{"compound": "Sc₄AuS₂", "space_group": "Cmcm", "method": "DFT (r2SCAN)", "modulus of elasticity in shear [GPa]": 51, "modulus of elasticity [GPa]": 130}
{"compound": "Zr₄Zn₂O", "space_group": "C2/m", "method": "DFT (r2SCAN)", "E_f [eV/atom]": -1.02}
{"compound": "CaBi₂O₄", "space_group": "C2/m", "method": "the RPA on parting layers (on PBEsol's orbitals, with r2SCAN+rVV10's spacing and relaxation)", "exfoliation energy per unit area at the RPA level [meV Å⁻²]": 16.4}
{"compound": "CrTiNbO₆", "space_group": "P4₂nm", "method": "r2SCAN+U", "calculated density [g/cm^3]": 4.97, "formation energy ΔE_cp relative to the most competing phases [meV per atom]": 7}
{"compound": "pabstite (BaSnSi₃O₉)", "method": "hybrid DFT (HSE06)", "calculated minimum direct band gap [eV]": 6.02}
{"compound": "Al₂SeO₆", "space_group": "Pnnm", "method": "DFT (r2SCAN)", "net spin moment [μB per atom]": 0.00}
{"compound": "NZP-type CsHf₂(PO₄)₃", "method": "DFT (r2SCAN)", "energy of the self-trapped hole level above the valence band maximum [eV]": 2.38, "hole self-trapping energy [eV]": 0.89}
{"compound": "(101) UVC₂ surface", "space_group": "Pnma", "method": "DFT (r2SCAN)", "surface energy σ [J/m2]": 2.62}
{"compound": "KLaSiSe4", "space_group": "P21", "method": "hybrid DFT (HSE06)", "calculated bandgap energy [eV]": 3.00}
{"compound": "TlBi₃O₄Cl₂", "space_group": "Amm2", "method": "r2SCAN+rVV10", "bulk elastic modulus [GPa]": 50}
{"compound": "NaGaGeSe₄", "space_group": "I4̄", "method": "r2SCAN+rVV10", "volume [Å3/atom]": 26.5}
{"compound": "FeCo₅Ga₄", "space_group": "R3̄m", "method": "DFT (r2SCAN)", "E_f [eV/atom]": -0.20}
{"compound": "CaAuIn", "space_group": "Pnma", "method": "DFT (r2SCAN)", "surface energy γ of the lowest-energy face in its most stable termination [J/m2]": 0.74, "work function Φ for the most stable facet and termination [eV]": 3.46}
{"compound": "GaSnO₂", "space_group": "R3̄m", "method": "a learned potential, on slabs that it relaxed and DFT didn't", "Wulff-averaged surface energy from slabs optimized by a machine learning interatomic potential without DFT relaxation [J/m2]": 0.64, "area fraction of the dominant facet family in the Wulff shape (MLIP-relaxed slabs, no DFT relaxation) [%]": 66, "Wulff shape flatness (MLIP-relaxed slabs, no DFT relaxation)": 1.17, "equilibrium crystal shape (ECS) elongation from MLFF-relaxed slabs without DFT relaxation": 1, "Wulff shape sphericity (MLIP-relaxed slabs, no DFT relaxation)": 0.88}
{"compound": "Au3GaAl2", "space_group": "P21/m", "method": "DFT (r2SCAN)", "calculated density [g/cm^3]": 11.48, "formation energy ΔE_cp relative to the most competing phases [meV per atom]": 7, "cohesive energy E_c [eV/atom]": 3.72, "total DOS at the Fermi energy [per eV per atom]": 0.23}
{"compound": "(101̄2) TiMoN₂ surface", "space_group": "P6₃/mmc", "method": "DFT (r2SCAN)", "surface energy σ [J/m2]": 1.15}
{"compound": "Bi₂Te₂S", "space_group": "R3̄m", "method": "r2SCAN+D3", "calculated monolayer E_g,dir − E_g [eV]": 0.29, "IP of the freestanding monolayer [eV]": 5.65, "vacuum level difference across the freestanding monolayer [eV]": 0.00, "calculated ΔE_g (free-standing 1L − bulk) [eV]": 0.60, "2D magnetization M_2D of a freestanding layer [μB per nm²]": 0}
{"compound": "Y2Te4O11", "space_group": "C2/c", "method": "DFT (r2SCAN)", "volume [Å3/atom]": 14.6}
{"compound": "La₃Pd₄Ge₄", "space_group": "Immm", "system": "point defect Vac_Pd (q = 0)", "method": "DFT (r2SCAN)", "change in total supercell magnetisation on introducing a vacancy [μ_B]": 0.00}
{"compound": "(101̄0) Na₃Ca₃AlSb₄ surface", "space_group": "P6₃mc", "system": "atoms: as cut, against: water", "method": "HSE06, as a correction to r2SCAN+rVV10", "E_vac − E_VBM (HSE06) [eV]": 2.30, "HSE06 electron affinity [eV]": 1.45}
{"compound": "(105) AgCdGaSe₃ surface", "space_group": "I4̄2d", "method": "DFT (r2SCAN)", "surface energy σ [J/m2]": 0.37}
{"compound": "ZrZnGa₂", "space_group": "P4/mmm", "method": "DFT (r2SCAN)", "bulk elastic modulus [GPa]": 112}
{"compound": "KCa7V8O16", "space_group": "C2", "method": "hybrid DFT (HSE06)", "volume [Å3/atom]": 11.6}
{"compound": "(101) Bi₈NiIn₃Nb₄O₂₈ surface", "space_group": "P1", "method": "DFT (r2SCAN)", "surface energy σ [J/m2]": 0.88}